DFT results

RbNbN<sub>2</sub> (space group #166)
functional: DFT (PBEsol)
electron effective mass: 0.46 mₑ

Ti<sub>2</sub>SiO (space group #65)
functional: DFT (PBE)
formation energy per atom: -1.21 eV per atom

CaBaHfZrO<sub>6</sub> (space group #6), ε_[100] = +2%, uniaxial
functional: DFT (r2SCAN)
V/N: 14.3 Å³/atom

cubic CsO<sub>4</sub>Cl
functional: SevenNet-l3i5 (machine-learned potential)
remark: without LO-TO splitting
top zone-centre optical mode: 1002 cm-1

MgSnSb<sub>2</sub> (space group #160)
functional: MACE-MPA-0 (machine-learned potential)
formation energy per atom: -0.10 eV per atom

Li<sub>2</sub>ZnSnS<sub>4</sub> (space group #31)
functional: DFT (PBE)
formation energy per atom: -0.91 eV per atom

Cu2InAlO4 (space group C2/m), +0.5% biaxial strain in the (010) plane
functional: PBE+U+D3
remark: doubtful
hole eff. mass (directional harmonic avg.): 2.622 mₑ

MoP2 (space group C2/m)
functional: vdW-DF-C09
electronic density of states near the Fermi level (within about 0.2 eV): 0.217 states/eV per atom